Relaxed structures from a DFT study of interstitial Fe in Al2O3 (R-3c)

They can include metastable forms and reference structures, such as a clean host or a free molecule. Learned potentials proposed many of the starting structures, and made any amorphous part.

A periodic cell (Al76FeO114, charge +2), relaxed in DD-r2SCAN (32.2% exact exchange):
191
Lattice="4.7188 10.8976 -4.2966 7.0782 -9.5354 -4.2966 -11.797 -1.3622 -4.2966" pbc="T T T"
O -0.726 -1.477 -11.812
O 1.633 0.12 -11.817
O -0.922 1.351 -11.812
Al -0.009 -0.007 -10.972
Al 0.008 -2.718 -10.51
Al 2.367 1.329 -10.48
Al -2.365 1.363 -10.502
O -1.612 -5.387 -9.681
O -3.787 -4.095 -9.664
O 0.921 -4.076 -9.67
O -1.634 -2.845 -9.665
O 3.083 -2.836 -9.664
O -3.992 -1.255 -9.668
O 5.441 -1.252 -9.667
O 0.725 -1.248 -9.67
O -1.442 0.003 -9.669
O 3.276 -0.01 -9.666
O -3.995 1.25 -9.67
O 0.726 1.264 -9.673
O 5.437 1.252 -9.675
O -1.635 2.838 -9.675
O -3.806 4.087 -9.667
O -1.647 5.34 -9.666
O 3.069 2.81 -9.61
O 0.899 4.11 -9.61
Al -4.777 -5.403 -8.838
Al 0.069 -5.422 -8.838
Al 2.359 -1.368 -8.826
Al 7.075 -1.356 -8.835
Al -2.359 -1.341 -8.834
Al -4.713 2.723 -8.835
Al -0.019 2.715 -8.813
Al 4.735 2.713 -8.813
Al -2.365 6.813 -8.826
Fe -2.36 -6.811 -8.593
Al 2.378 -4.077 -8.352
Al -4.714 -0.003 -8.36
Al 0.002 -0.006 -8.352
Al 4.721 -0.007 -8.351
Al 9.436 0.005 -8.36
Al -2.367 4.087 -8.351
Al -4.72 8.152 -8.352
Al -4.788 -8.2 -8.348
Al -2.349 -4.014 -8.348
Al 2.359 4.086 -8.209
O -0.933 -9.527 -7.522
O -3.108 -8.236 -7.505
O -5.426 -6.689 -7.522
O -0.752 -6.747 -7.505
O -3.219 -5.451 -7.505
O 1.438 -5.457 -7.521
O -5.432 -4.2 -7.521
O -0.721 -4.217 -7.522
O 4.001 -4.199 -7.517
O -3.088 -2.602 -7.516
O 1.636 -2.619 -7.518
O 6.359 -2.615 -7.511
O -5.636 -1.358 -7.516
O -0.915 -1.369 -7.525
O 3.804 -1.364 -7.516
O 8.52 -1.353 -7.52
O -3.081 -0.11 -7.522
O 1.637 -0.116 -7.523
O 6.355 -0.11 -7.519
O -5.432 1.471 -7.52
O -0.725 1.467 -7.52
O 4.004 1.467 -7.518
O 8.713 1.474 -7.522
O -3.274 2.724 -7.519
O 1.438 2.714 -7.494
O 6.169 2.725 -7.52
O -5.444 3.973 -7.511
O -0.732 3.971 -7.518
O 4.008 3.975 -7.494
O 8.721 3.979 -7.525
O -7.806 5.546 -7.513
O -3.084 5.56 -7.516
O 1.631 5.57 -7.494
O -5.637 6.807 -7.517
O -0.919 6.812 -7.523
O -3.087 8.065 -7.518
Al -7.087 -6.811 -6.679
Al 2.369 -6.815 -6.676
Al -4.721 -2.714 -6.676
Al 0.004 -2.717 -6.679
Al 4.717 -2.72 -6.684
Al 9.429 -2.692 -6.706
Al 2.366 1.341 -6.686
Al -7.046 1.353 -6.706
Al -2.364 1.359 -6.685
Al 7.082 1.36 -6.685
Al -4.715 5.447 -6.684
Al -0.022 5.453 -6.686
Al 4.732 5.465 -6.686
Al -2.356 9.527 -6.679
Al -2.36 -6.811 -6.377
Al 2.36 -9.54 -6.205
Al -4.752 -5.44 -6.183
Al 0.023 -5.425 -6.183
Al 4.708 -5.445 -6.214
Al -7.077 -1.373 -6.214
Al -2.357 -1.359 -6.205
Al 2.36 -1.368 -6.204
Al 7.074 -1.355 -6.211
Al -4.711 2.724 -6.211
Al -0.015 2.708 -6.203
Al 4.739 2.72 -6.203
Al -2.365 6.813 -6.204
Al 2.352 6.831 -6.203
Al 7.082 6.814 -6.204
O 3.076 -8.061 -5.372
O 0.9 -6.814 -5.376
O 5.64 -6.804 -5.369
O 3.076 -5.56 -5.374
O 7.829 -5.513 -5.385
O -8.717 -3.977 -5.368
O -3.988 -3.986 -5.376
O 0.729 -3.969 -5.369
O 5.428 -3.975 -5.374
O -6.162 -2.729 -5.374
O -1.444 -2.728 -5.378
O 3.273 -2.723 -5.368
O -8.71 -1.485 -5.374
O -3.996 -1.478 -5.372
O 0.723 -1.473 -5.371
O 5.447 -1.477 -5.364
O -6.366 0.113 -5.369
O -1.639 0.109 -5.373
O 3.085 0.106 -5.369
O -8.579 1.364 -5.385
O -3.81 1.359 -5.371
O 0.913 1.352 -5.372
O 5.637 1.36 -5.367
O -6.372 2.602 -5.367
O -1.641 2.61 -5.367
O 3.087 2.602 -5.395
O -4.003 4.194 -5.364
O 0.71 4.198 -5.395
O 5.45 4.201 -5.372
O -1.451 5.448 -5.369
O 3.28 5.459 -5.395
O 0.714 6.705 -5.372
O 5.443 6.705 -5.369
O 3.08 8.288 -5.367
O 0.914 9.537 -5.373
O -1.61 -5.558 -5.313
Al 2.359 4.086 -4.681
Al 4.699 -8.183 -4.537
Al -2.359 -4.066 -4.517
Al 2.363 -4.084 -4.53
Al -9.449 -0.074 -4.542
Al -4.701 -0.012 -4.537
Al -0.005 -0.006 -4.538
Al 4.724 -0.001 -4.537
Al -2.363 4.081 -4.537
Al 4.716 8.178 -4.537
Al 2.362 -6.806 -4.055
Al -4.725 -2.724 -4.055
Al 0.004 -2.719 -4.055
Al 4.7 -2.713 -4.056
Al -7.021 1.315 -4.051
Al 2.357 1.341 -4.076
Al -2.365 1.359 -4.063
Al -0.018 5.46 -4.076
Al 4.737 5.458 -4.076
O 1.609 2.833 -3.28
O 3.819 4.063 -3.28
O 1.649 5.362 -3.28
O 1.64 -5.335 -3.226
O -0.914 -4.077 -3.221
O 3.809 -4.084 -3.221
O -3.086 -2.831 -3.224
O 1.638 -2.834 -3.22
O -0.724 -1.252 -3.222
O -5.448 -1.248 -3.229
O 3.994 -1.247 -3.22
O -3.274 -0.002 -3.225
O 1.443 0.003 -3.215
O -0.73 1.244 -3.223
O -5.429 1.25 -3.219
O 3.987 1.261 -3.216
O -3.077 2.835 -3.219
O -0.901 4.089 -3.216
Al -2.361 -1.357 -2.389
Al 2.355 -1.366 -2.387
Al -0.024 2.7 -2.41
Al 2.359 4.086 -2.215
Al -0.005 -0.008 -1.914
O 0.914 -1.356 -1.067
O -1.637 -0.106 -1.075
O 0.72 1.492 -1.07

A periodic cell (Al76FeO114, charge +1, net moment 3 μB), relaxed in DD-r2SCAN (32.2% exact exchange):
191
Lattice="4.7188 10.8976 -4.2966 7.0782 -9.5354 -4.2966 -11.797 -1.3622 -4.2966" pbc="T T T"
O -0.72 -1.474 -11.815
O 1.631 0.113 -11.815
O -0.908 1.365 -11.811
Al -0.001 -0.002 -10.979
Al -0.001 -2.726 -10.505
Al -2.34 1.371 -10.501
Al 2.347 1.371 -10.515
O -1.631 -5.343 -9.671
O -3.791 -4.105 -9.666
O 0.912 -4.086 -9.667
O -1.637 -2.837 -9.669
O 3.08 -2.839 -9.677
O 0.718 -1.253 -9.667
O 5.467 -1.254 -9.72
O -4.005 -1.248 -9.671
O -1.444 0 -9.666
O 3.266 -0.019 -9.716
O -3.981 1.259 -9.668
O 0.726 1.251 -9.66
O 5.432 1.271 -9.718
O -1.632 2.838 -9.665
O 3.079 2.838 -9.676
O -3.803 4.087 -9.667
O 0.913 4.088 -9.667
O -1.638 5.335 -9.669
Al -4.715 -5.459 -8.826
Al -0.001 -5.446 -8.831
Al -2.356 -1.364 -8.831
Al 2.341 -1.379 -8.842
Al 7.108 -1.372 -8.846
Al -4.712 2.732 -8.826
Al -0.001 2.728 -8.829
Al 4.713 2.749 -8.844
Al -2.365 6.794 -8.834
Al 4.73 -0.003 -8.616
Al -4.722 -8.173 -8.354
Al -2.36 -4.09 -8.356
Al 2.352 -4.095 -8.359
Al -0.004 0.001 -8.354
Al 9.45 -0.001 -8.36
Al -2.359 4.084 -8.355
Al 2.354 4.096 -8.36
Al -4.736 8.169 -8.352
Al -4.701 0.016 -8.344
O 3.796 -1.431 -7.575
O 6.429 -0.083 -7.584
O 3.937 1.511 -7.571
O -0.92 -9.527 -7.54
O -3.085 -8.281 -7.519
O -5.443 -6.702 -7.519
O -0.723 -6.698 -7.517
O -3.273 -5.45 -7.519
O 1.442 -5.45 -7.519
O -5.44 -4.201 -7.51
O -0.728 -4.201 -7.521
O 3.987 -4.217 -7.521
O -3.086 -2.614 -7.526
O 1.62 -2.622 -7.518
O 6.357 -2.605 -7.519
O -0.917 -1.362 -7.52
O 8.542 -1.375 -7.52
O -5.626 -1.344 -7.47
O -3.079 -0.11 -7.519
O 1.645 -0.115 -7.515
O -5.44 1.476 -7.509
O -0.723 1.474 -7.517
O 8.737 1.476 -7.521
O -3.273 2.723 -7.519
O 1.43 2.742 -7.519
O 6.153 2.72 -7.518
O -5.441 3.977 -7.519
O -0.729 3.98 -7.515
O 3.996 3.993 -7.518
O 8.715 3.975 -7.517
O -7.794 5.556 -7.521
O -3.084 5.555 -7.52
O 1.637 5.562 -7.52
O -5.635 6.81 -7.517
O -0.914 6.804 -7.52
O -3.087 8.053 -7.54
Al -2.36 9.535 -6.801
Al -7.078 -6.814 -6.68
Al -2.36 -6.807 -6.684
Al 2.357 -6.809 -6.683
Al 4.724 -2.786 -6.687
Al -4.707 -2.733 -6.671
Al -0.021 -2.733 -6.685
Al 9.458 -2.739 -6.685
Al -7.077 1.379 -6.669
Al -2.359 1.363 -6.681
Al 2.301 1.392 -6.68
Al 7.127 1.395 -6.69
Al -4.723 5.446 -6.684
Al 0.002 5.449 -6.684
Al 4.721 5.471 -6.685
Fe 4.718 0 -6.445
Al 2.375 -9.529 -6.221
Al -4.719 -5.453 -6.205
Al 4.716 -5.472 -6.204
Al -0.001 -5.446 -6.209
Al -2.359 -1.361 -6.207
Al 2.31 -1.395 -6.199
Al 7.136 -1.393 -6.209
Al -9.441 2.724 -6.205
Al -4.716 2.727 -6.205
Al -0.022 2.739 -6.204
Al 4.712 2.785 -6.202
Al -2.361 6.794 -6.22
Al 2.363 6.81 -6.21
Al 7.079 6.808 -6.206
Al -7.079 -1.362 -6.088
O 3.08 -8.065 -5.364
O 0.915 -6.806 -5.371
O 5.632 -6.817 -5.368
O -1.636 -5.559 -5.37
O 3.081 -5.561 -5.369
O 7.8 -5.562 -5.37
O -8.721 -3.98 -5.369
O -3.995 -3.979 -5.37
O 0.722 -3.975 -5.372
O 5.44 -3.993 -5.371
O -1.453 -2.728 -5.375
O 3.284 -2.72 -5.371
O -3.992 -1.476 -5.371
O 0.699 -1.476 -5.368
O -1.641 0.112 -5.371
O -8.524 1.369 -5.369
O -3.804 1.363 -5.372
O 0.894 1.374 -5.369
O -6.355 2.617 -5.369
O -1.645 2.617 -5.368
O 3.079 2.605 -5.37
O -3.998 4.196 -5.37
O 0.721 4.199 -5.369
O 5.449 4.216 -5.369
O 3.275 5.448 -5.372
O -1.447 5.451 -5.365
O 0.728 6.695 -5.372
O 5.442 6.706 -5.374
O 3.084 8.282 -5.371
O 0.921 9.535 -5.383
O -6.16 -2.733 -5.349
O -8.725 -1.474 -5.348
O 5.5 -1.511 -5.318
O -6.352 0.119 -5.349
O 3.008 0.083 -5.306
O 5.64 1.43 -5.314
Al 4.722 -8.175 -4.533
Al -2.358 -4.088 -4.536
Al 2.356 -4.09 -4.533
Al -9.45 0.013 -4.536
Al -4.703 0.004 -4.537
Al -0.013 0.001 -4.529
Al -2.364 4.085 -4.533
Al 2.358 4.092 -4.533
Al 4.717 8.17 -4.534
Al 4.706 0.002 -4.273
Al 2.362 -6.808 -4.059
Al -4.707 -2.737 -4.057
Al -0.004 -2.723 -4.06
Al -7.074 1.379 -4.055
Al -2.359 1.365 -4.058
Al 0.001 5.443 -4.06
Al 4.722 5.45 -4.06
Al 4.724 -2.75 -4.045
Al 2.329 1.371 -4.043
O 1.637 -5.337 -3.223
O -0.915 -4.081 -3.225
O 3.803 -4.092 -3.221
O -3.08 -2.837 -3.222
O 1.638 -2.833 -3.228
O -5.432 -1.251 -3.245
O -0.725 -1.252 -3.223
O 4.004 -1.272 -3.171
O -3.27 0 -3.224
O 1.437 0 -3.209
O -5.436 1.255 -3.223
O -0.725 1.253 -3.222
O 3.97 1.253 -3.169
O -3.084 2.828 -3.218
O 1.631 2.839 -3.22
O -0.917 4.087 -3.22
O 3.805 4.084 -3.228
O 1.638 5.336 -3.223
Al -2.356 -1.365 -2.388
Al 2.342 -1.369 -2.372
Al -0.004 2.725 -2.383
Al -0.005 0.002 -1.907
O 0.91 -1.363 -1.072
O -1.635 -0.111 -1.073
O 0.72 1.474 -1.074

A periodic cell (Al76FeO114, charge +3, net moment 1 μB), relaxed in r2SCAN:
191
Lattice="4.7594 10.9914 -4.332 7.1392 -9.6175 -4.332 -11.8986 -1.3739 -4.332" pbc="T T T"
O -0.734 -1.493 -11.908
O 1.644 0.139 -11.912
O -0.927 1.365 -11.909
Al -0.012 -0.007 -11.063
Al 0.011 -2.741 -10.597
Al -2.385 1.376 -10.586
Al 2.406 1.319 -10.54
O 0.926 -4.114 -9.75
O 0.733 -1.256 -9.751
O -1.45 0.004 -9.751
O -4.028 1.261 -9.754
O 0.74 1.287 -9.766
O 5.481 1.261 -9.757
O -1.649 2.865 -9.757
O -1.632 -5.498 -9.725
O -3.809 -4.13 -9.744
O -1.645 -2.887 -9.747
O 3.107 -2.865 -9.74
O -4.023 -1.266 -9.75
O 5.488 -1.265 -9.748
O 3.31 -0.022 -9.74
O 3.093 2.829 -9.691
O -3.84 4.122 -9.748
O 0.901 4.151 -9.688
O -1.674 5.387 -9.74
Al 0.093 -5.472 -8.912
Al -4.828 -5.426 -8.906
Al 2.38 -1.387 -8.895
Al 7.135 -1.365 -8.914
Al -2.378 -1.349 -8.911
Al -4.751 2.746 -8.914
Al -0.023 2.738 -8.886
Al 4.777 2.733 -8.886
Al -2.391 6.875 -8.895
Fe -2.38 -6.87 -8.664
Al -4.854 -8.268 -8.416
Al 2.403 -4.112 -8.417
Al -2.355 -4.03 -8.413
Al -4.749 -0.006 -8.432
Al 0.004 -0.008 -8.418
Al 4.763 -0.009 -8.414
Al 9.518 0.012 -8.433
Al -2.39 4.123 -8.413
Al -4.763 8.218 -8.417
Al 2.379 4.122 -8.249
O -0.952 -9.61 -7.584
O -3.129 -8.242 -7.602
O -0.822 -6.835 -7.604
O -5.467 -6.738 -7.583
O -3.199 -5.527 -7.597
O 1.436 -5.516 -7.579
O -0.721 -4.265 -7.582
O -5.465 -4.24 -7.578
O 4.038 -4.239 -7.576
O -3.114 -2.627 -7.577
O 1.652 -2.646 -7.578
O 6.416 -2.636 -7.57
O -5.685 -1.367 -7.577
O -0.922 -1.386 -7.593
O 3.838 -1.378 -7.574
O 8.587 -1.353 -7.588
O -3.105 -0.115 -7.587
O 1.653 -0.118 -7.586
O 6.409 -0.109 -7.58
O -5.467 1.482 -7.588
O -0.729 1.478 -7.586
O 4.039 1.48 -7.581
O 8.79 1.491 -7.587
O -3.3 2.747 -7.58
O 1.449 2.736 -7.555
O 6.222 2.751 -7.587
O -5.491 4.004 -7.57
O -0.739 4.005 -7.58
O 4.044 4.009 -7.555
O 8.8 4.016 -7.594
O -7.88 5.582 -7.562
O -3.112 5.608 -7.574
O 1.644 5.62 -7.554
O -5.69 6.865 -7.576
O -0.929 6.87 -7.585
O -3.118 8.135 -7.578
Al 9.492 -2.694 -6.787
Al -7.081 1.367 -6.786
Al -7.156 -6.87 -6.733
Al 2.391 -6.877 -6.731
Al -4.76 -2.734 -6.73
Al 0.008 -2.734 -6.733
Al 4.76 -2.743 -6.741
Al -2.383 1.367 -6.747
Al 2.387 1.35 -6.744
Al 7.145 1.375 -6.747
Al -4.755 5.493 -6.741
Al -0.025 5.5 -6.743
Al 4.775 5.514 -6.743
Al -2.372 9.602 -6.734
Al -2.384 -6.866 -6.398
Al 2.379 -9.624 -6.255
Al 4.747 -5.489 -6.264
Al -7.14 -1.389 -6.265
Al -2.375 -1.372 -6.255
Al 7.13 -1.36 -6.261
Al -4.743 2.747 -6.262
Al -0.017 2.729 -6.252
Al 4.783 2.743 -6.252
Al 2.371 6.893 -6.252
Al -4.818 -5.49 -6.209
Al 0.034 -5.446 -6.205
Al 2.384 -1.38 -6.249
Al -2.387 6.868 -6.248
Al 7.141 6.876 -6.248
O 3.1 -8.127 -5.419
O 0.894 -6.873 -5.434
O 5.702 -6.85 -5.416
O -1.617 -5.604 -5.356
O 3.1 -5.607 -5.419
O 7.96 -5.531 -5.391
O -8.795 -4.008 -5.408
O -4.016 -4.031 -5.432
O 0.743 -3.992 -5.407
O 5.479 -4.01 -5.417
O -6.214 -2.755 -5.418
O -1.454 -2.754 -5.425
O 3.306 -2.747 -5.409
O -8.786 -1.495 -5.419
O -4.031 -1.495 -5.419
O 0.731 -1.484 -5.416
O 5.497 -1.492 -5.402
O -6.435 0.118 -5.417
O -1.654 0.109 -5.422
O 3.114 0.108 -5.41
O -8.701 1.404 -5.398
O -3.845 1.368 -5.418
O 0.921 1.363 -5.416
O 5.687 1.373 -5.41
O -6.432 2.615 -5.412
O -1.655 2.631 -5.41
O 3.114 2.623 -5.441
O -4.042 4.227 -5.402
O 0.714 4.234 -5.441
O 5.497 4.238 -5.416
O -1.464 5.492 -5.409
O 3.309 5.507 -5.441
O 0.72 6.763 -5.415
O 5.487 6.765 -5.409
O 3.106 8.361 -5.409
O 0.921 9.621 -5.421
Al 2.379 4.121 -4.746
Al 4.735 -8.254 -4.579
Al -2.378 -4.097 -4.553
Al 2.39 -4.116 -4.562
Al -9.545 -0.093 -4.582
Al -4.738 -0.016 -4.579
Al -0.007 -0.008 -4.582
Al 4.768 0 -4.578
Al -2.384 4.113 -4.578
Al 4.754 8.251 -4.578
Al 2.383 -6.862 -4.085
Al -4.769 -2.749 -4.085
Al 0.006 -2.74 -4.081
Al 4.737 -2.732 -4.085
Al -7.072 1.303 -4.089
Al 2.377 1.349 -4.11
Al -2.391 1.367 -4.101
Al -0.019 5.51 -4.109
Al 4.781 5.505 -4.11
O 1.654 -5.38 -3.254
O -3.115 -2.856 -3.254
O -5.498 -1.257 -3.261
O -3.307 -0.002 -3.255
O -0.744 1.243 -3.257
O 1.616 2.855 -3.307
O 3.858 4.092 -3.308
O 1.666 5.414 -3.305
O -0.922 -4.112 -3.248
O 3.844 -4.117 -3.246
O 1.653 -2.857 -3.242
O -0.732 -1.265 -3.248
O 4.03 -1.254 -3.245
O 1.453 0.005 -3.238
O -5.48 1.262 -3.246
O 4.015 1.282 -3.232
O -3.101 2.859 -3.244
O -0.895 4.124 -3.23
Al -0.035 2.697 -2.458
Al -2.385 -1.369 -2.415
Al 2.374 -1.377 -2.409
Al 2.383 4.117 -2.266
Al -0.009 -0.015 -1.93
O 0.921 -1.362 -1.07
O -1.653 -0.102 -1.086
O 0.719 1.517 -1.081

A periodic cell (Al76FeO114, charge +1, net moment 3 μB), relaxed in r2SCAN:
191
Lattice="4.7594 10.9914 -4.332 7.1392 -9.6175 -4.332 -11.8986 -1.3739 -4.332" pbc="T T T"
O -0.725 -1.487 -11.913
O 1.646 0.115 -11.911
O -0.915 1.377 -11.908
Al -0.001 -0.002 -11.071
Al -0.001 -2.749 -10.589
Al -2.359 1.383 -10.585
Al 2.367 1.383 -10.598
O -1.645 -5.389 -9.751
O 3.106 -2.862 -9.755
O 5.514 -1.266 -9.798
O 3.294 -0.018 -9.793
O 5.48 1.282 -9.795
O 3.107 2.862 -9.754
O -3.822 -4.14 -9.746
O 0.92 -4.122 -9.746
O -1.65 -2.862 -9.748
O -4.037 -1.258 -9.749
O 0.724 -1.264 -9.747
O -1.456 0 -9.745
O -4.014 1.271 -9.748
O 0.732 1.262 -9.74
O -1.646 2.863 -9.744
O -3.835 4.123 -9.746
O 0.921 4.123 -9.746
O -1.652 5.382 -9.748
Al -4.755 -5.505 -8.901
Al -0.001 -5.493 -8.906
Al -2.376 -1.376 -8.906
Al 2.359 -1.39 -8.916
Al 7.171 -1.386 -8.92
Al -4.753 2.755 -8.902
Al -0.001 2.751 -8.904
Al 4.755 2.775 -8.917
Al -2.385 6.852 -8.908
Al 4.773 -0.003 -8.688
Al -4.762 -8.243 -8.42
Al -2.38 -4.126 -8.423
Al 2.372 -4.13 -8.426
Al -4.74 0.016 -8.412
Al -0.005 0.002 -8.421
Al 9.531 -0.001 -8.426
Al -2.38 4.119 -8.421
Al 2.374 4.131 -8.426
Al -4.777 8.239 -8.419
O -0.927 -9.609 -7.601
O -3.11 -8.352 -7.581
O -5.49 -6.759 -7.58
O -0.729 -6.756 -7.579
O -3.302 -5.497 -7.581
O 1.455 -5.497 -7.581
O 4.022 -4.253 -7.582
O -5.487 -4.236 -7.573
O -0.735 -4.237 -7.583
O -3.113 -2.637 -7.587
O 1.633 -2.645 -7.58
O 6.414 -2.63 -7.583
O -0.925 -1.374 -7.582
O 3.824 -1.447 -7.63
O 8.619 -1.388 -7.583
O -3.105 -0.111 -7.58
O 1.657 -0.116 -7.578
O 6.492 -0.086 -7.64
O -5.487 1.488 -7.572
O -0.73 1.487 -7.579
O 3.969 1.529 -7.624
O 8.813 1.489 -7.583
O -3.301 2.747 -7.581
O 6.206 2.746 -7.582
O 1.442 2.766 -7.581
O -5.487 4.011 -7.581
O -0.736 4.015 -7.577
O 4.03 4.029 -7.58
O 8.791 4.009 -7.579
O -7.86 5.604 -7.583
O -3.111 5.604 -7.582
O 1.651 5.61 -7.582
O -5.683 6.868 -7.579
O -0.923 6.863 -7.582
O -3.113 8.123 -7.602
O -5.675 -1.356 -7.534
Al -2.38 9.617 -6.861
Al -7.139 -6.873 -6.737
Al -2.38 -6.865 -6.741
Al 2.377 -6.868 -6.741
Al -4.748 -2.757 -6.729
Al -0.022 -2.757 -6.742
Al 4.768 -2.811 -6.744
Al 9.541 -2.764 -6.742
Al -7.138 1.391 -6.727
Al -2.38 1.375 -6.738
Al 2.319 1.403 -6.735
Al 7.187 1.409 -6.747
Al -4.764 5.493 -6.741
Al 0.002 5.496 -6.741
Al 4.762 5.519 -6.742
Fe 4.759 0 -6.498
Al 2.397 -9.611 -6.269
Al -4.76 -5.501 -6.254
Al -0.001 -5.493 -6.258
Al 4.756 -5.52 -6.253
Al -2.38 -1.372 -6.256
Al 7.199 -1.403 -6.26
Al -9.522 2.747 -6.254
Al -4.756 2.75 -6.254
Al -0.023 2.763 -6.253
Al 4.75 2.81 -6.251
Al -2.382 6.852 -6.268
Al 2.383 6.868 -6.259
Al 7.14 6.867 -6.255
Al 2.331 -1.409 -6.248
Al -7.14 -1.374 -6.134
O 3.107 -8.135 -5.409
O 0.923 -6.864 -5.416
O 5.681 -6.876 -5.412
O -1.651 -5.607 -5.415
O 3.107 -5.609 -5.413
O 7.867 -5.61 -5.413
O -8.796 -4.014 -5.414
O -4.03 -4.013 -5.415
O 0.727 -4.01 -5.416
O 5.487 -4.029 -5.415
O -6.213 -2.757 -5.394
O -1.465 -2.752 -5.419
O 3.312 -2.746 -5.413
O -8.8 -1.486 -5.392
O -4.027 -1.489 -5.416
O 0.705 -1.49 -5.412
O 5.548 -1.53 -5.371
O -6.407 0.12 -5.393
O -1.655 0.113 -5.414
O 3.026 0.086 -5.355
O -8.597 1.38 -5.413
O -3.837 1.375 -5.416
O 0.899 1.387 -5.412
O 5.693 1.447 -5.365
O -6.409 2.639 -5.413
O -1.66 2.639 -5.412
O 3.104 2.629 -5.412
O -4.033 4.232 -5.414
O 0.727 4.235 -5.413
O 5.495 4.253 -5.413
O -1.46 5.498 -5.409
O 3.303 5.496 -5.416
O 0.735 6.752 -5.418
O 5.489 6.764 -5.419
O 3.11 8.353 -5.416
O 0.929 9.616 -5.427
Al 4.763 -8.246 -4.572
Al -2.378 -4.123 -4.575
Al 2.375 -4.126 -4.572
Al -9.532 0.013 -4.575
Al -4.743 0.004 -4.577
Al -0.014 0 -4.569
Al -2.384 4.12 -4.572
Al 2.378 4.128 -4.572
Al 4.758 8.241 -4.574
Al 4.745 0.003 -4.307
Al 2.384 -6.866 -4.091
Al -4.748 -2.761 -4.088
Al 4.763 -2.776 -4.078
Al -0.004 -2.746 -4.092
Al -7.135 1.391 -4.087
Al -2.379 1.376 -4.089
Al 2.347 1.385 -4.075
Al 0.001 5.489 -4.091
Al 4.763 5.497 -4.091
O -0.923 -4.116 -3.251
O 1.651 -2.857 -3.254
O -5.479 -1.262 -3.271
O -3.299 0 -3.251
O 3.838 4.119 -3.254
O 1.651 -5.383 -3.25
O 3.836 -4.128 -3.247
O -3.107 -2.861 -3.249
O -0.732 -1.263 -3.249
O 4.038 -1.283 -3.2
O 1.45 0.001 -3.236
O -5.483 1.265 -3.249
O -0.732 1.264 -3.247
O 4.004 1.265 -3.197
O -3.11 2.853 -3.244
O 1.644 2.865 -3.245
O -0.925 4.121 -3.247
O 1.652 5.382 -3.25
Al -2.376 -1.377 -2.41
Al 2.362 -1.381 -2.394
Al -0.005 2.749 -2.404
Al -0.005 0.002 -1.921
O 0.918 -1.374 -1.081
O -1.649 -0.112 -1.082
O 0.726 1.487 -1.083
